Simulation summary

We ran PET-OMat-S (machine-learned potential) on Zr3HfCN3 in Amm2 and found that its cell volume per atom is 12.3 Å^3/atom.